Calculated properties

Q: What does HLE17 give for AlLaSe3 [Pm-3m, #221]?
A: The density of states within about 0.2 eV of the Fermi level is 0.223 states/eV per atom.

In the lab, Co2GaMn (cubic Heusler, Fm-3m) shows a saturation moment per atom of 1 μB.
Task: estimate the r2SCAN result for Co2GaMn [P4/mmm, #123] (P4/mmm chemical order, 33% hetero-pairs).
Answer: magnetic moment 1.28 μB/atom

Q: What does r2SCAN give for Y3C [R-3m]?
A: The volume is 25.8 Å³/atom.

Task: estimate the SCAN result for CGeSi2 [Pmc21, #26] (-1.5% biaxial strain parallel to (100), zero out-of-plane strain).
Answer: density of states within about 0.2 eV of the Fermi level 0.056 states/eV per atom

Q: What does rVV10 give for C30H36Br2N2O4 [P-1, #2] (at p = 1.5 GPa) (remark: doubtful: the cell isn't fully relaxed)?
A: The lowest optical phonon at the zone centre (negative if imaginary) is 33.44 cm⁻¹.

Q: What does PBEsol give for half-Heusler GeIrNb (remark: doubtful)?
A: The mean electronic relative permittivity is 21.58 and the long-wavelength refractive index (mean over directions) is 4.645.

Task: estimate the PBEsol result for AsHSr [R3m, #160] ((0001) in-plane biaxial strain of -1.5%).
Answer: volume 21.0 Å³/atom

Task: estimate the LDA result for CmPt2 [Fd-3m] (at 12 GPa).
Answer: lowest optical phonon at the zone centre (negative if imaginary) 46.44 cm⁻¹